PBEsol run on orthorhombic InGa2Sb3(0 1 0) surface (#20), 9.4 Å film (remark: doubtful: the cells may differ in a second way, such as a distortion that only some of them made, so their differences needn't come from the stated change) finished: surface energy = 0.4 J/m²
r²SCAN+rVV10 run on tetragonal KNa2CrO4(1 0 0) surface (#121), 11.5 Å film finished: ionization potential = 4.0 eV
HSE06 run on trigonal Ba3Sc2BiO9 (#164), neutral V_{Ba} center (site 2 of 2), 30-atom cell finished: density of states within about 0.4 eV of the Fermi level = 0.583 states/eV per atom
HSE06 run on orthorhombic CsCNSe(1 0 0) surface (#62), 8.1 Å film finished: ionization potential = 5.9 eV
r²SCAN run on tetragonal CrPt5P (#123) finished: lattice constant a = 3.902 Å, lattice constant c = 6.931 Å
PBEsol run on tetragonal Cs2GeCl5I (#107) finished: hole mass (harmonic mean over directions) = 0.959 m_e, shear modulus (Hill average) = 6.51 GPa, Young's modulus (Hill average) = 16.50 GPa, elastic constant C11 = 22.59 GPa, elastic constant C12 = 6.52 GPa, elastic constant C13 = 8.77 GPa
HSE06 run on monoclinic Ca5S4Se(0 1 0) surface (#12), 6.0 Å film finished: computed smallest direct gap = 2.285 eV
HISS run on orthorhombic SrGaBi (#62), neutral Ga_{Bi} center, 24-atom cell finished: density of states within about 0.4 eV of the Fermi level = 0.192 states/eV per atom
SevenNet-0 (machine-learned potential) run on MgCo (Fd-3m), neutral N interstitial, 24-atom cell, Mg-rich finished: defect formation energy = -0.9 eV
WC run on tetragonal SrRu2Ge2(1 0 1) surface (#139), 7.9 Å film finished: work function = 4.3 eV
r²SCAN run on monoclinic Mo2Cr3C2 (#12) finished: mean distance from Mo to its 2 nearest neighbours = 2.252 Å
WC run on rhombohedral TaIrCu3Ni (#160) (remark: doubtful: it includes the strain energy of another functional's geometry) finished: energy of mixing from TaIrCu4 and TaIrNi4 in the F-43m structure = 16.68 meV/atom
PBEsol run on Fe2CoPt3, (010) film, about 11 Å thick ({110} on the underlying tetragonal axes) finished: density of states within about 0.2 eV of the Fermi level = 0.944 states/eV per atom, spin polarisation near the Fermi level = -55.50 %, largest spin moment on one atom = 3.122 μB
r²SCAN run on Zr3Ta2C5, slab cut parallel to the (100) plane, about 14 Å thick ({211} on the underlying cubic axes), with Cr for the outermost Ta finished: net moment = 0.2 μB per atom
HISS run on tetragonal Sr2Mg4InGe3 (#115) finished: density of states within about 0.4 eV of the Fermi level = 0.194 states/eV per atom
M05 run on monoclinic In2Ga3PAs4 (#8) finished: computed widest gap near the Fermi level = 1.695 eV, computed gap between filled and empty levels = 1.695 eV
HSE06 run on hexagonal Y4ZnC2Bi(11-20) surface (#187), 7.2 Å film finished: computed band gap = 0.0 eV
PBEsol run on triclinic NiAsO2 (#1), neutral V_{O} center (site 1 of 4), 32-atom cell (remark: not the ground state) finished: density of states within about 0.4 eV of the Fermi level = 0.448 states/eV per atom, spin polarisation near the Fermi level = -17.83 %, net spin moment of the cell = 3.972 μB, largest spin moment on one atom = 0.970 μB
HSE06 run on Pb2Cd2SnSe5 (C2/m), neutral H interstitial, 30-atom cell finished: computed widest gap near the Fermi level = 0.569 eV, computed gap between filled and empty levels = 0.000 eV
MACE-MPA-0 (machine-learned potential) run on AlB2N2P (I-4m2) finished: bulk modulus = 156 GPa
r²SCAN+SOC run on trigonal Ag3Al5 (#156), Zn_{Ag} center (site 2 of 6), 16.7% Zn finished: density of states within about 0.4 eV of the Fermi level = 0.336 states/eV per atom
PBEsol run on monoclinic Sc6Bi3Te2S (#12) finished: longitudinal speed of sound in a polycrystal = 4.198 km/s, transverse speed of sound in a polycrystal = 2.337 km/s, elastic Debye temperature = 269.0 K
vdW-DF-cx run on hexagonal barium bromide(10-10) surface (#189), 7.3 Å film finished: electron affinity = 2.2 eV
vdW-DF-cx run on BiTeSeCl4 (P-1) (remark: doubtful) finished: hole mass (harmonic mean over directions) = 2.333 m_e